Computed values

According to r2SCAN, Au5GaZn [No. 63] has a shear modulus G of 21 GPa and a Young's modulus of elasticity of 59 GPa.
According to r2SCAN, AsGeW [No. 12] has a shear modulus G of 113 GPa and a Young's modulus of elasticity of 276 GPa.